{"compound": "CdZn4S4Te", "space_group": "R3m", "method": "MACE-MPA-0 (machine-learned potential)", "volume [Å³ per atom]": 23.1}